{"compound": "wurtzite GaN", "space_group": "P6₃mc", "system": "gallium-site scandium next to a vacant gallium site, q = -2, S = 1/2, approximately C1 symmetry", "method": "PBEsol on HSE06 geometries", "net unpaired spin on all gallium atoms combined [electrons]": 0.01, "net unpaired spin on all nitrogen atoms combined [electrons]": 0.99, "net unpaired spin on all scandium atoms combined [electrons]": 0.00}
{"compound": "β-Ga2O3", "space_group": "C2/m", "system": "S on O's site next to a vacancy of O, charge +1, spin 1/2, on the O site with 3 Ga at a mean 1.91 Å and the O site with 3 Ga at a mean 1.91 Å, about C1 symmetry", "method": "r²SCAN on HSE06 geometries", "remark": "this charge is never the stable one", "net unpaired spin on all gallium atoms combined [electrons]": 0.59, "net unpaired spin on all oxygen atoms combined [electrons]": 0.33, "net unpaired spin on all sulfur atoms combined [electrons]": 0.08}